First-principles data

[LDA] Ge3SiVW [#8]: D(E) averaged from about 0.2 eV below to about 0.2 eV above E_F = 0.358 states/eV per atom